Computed values

ordered ScGa₁.₅Al₀.₅ in Fmmm, No. 69 by r2SCAN meta-GGA -> C44 67.2 GPa, C55 74.0 GPa, C66 75.5 GPa
NiRu₃As₄ in Pm, No. 6 by r2SCAN meta-GGA -> mean Bader effective charge Q_B of Ni 0.20 e, mean Bader effective charge Q_B of Ru 0.02 e, mean Bader effective charge Q_B of As -0.07 e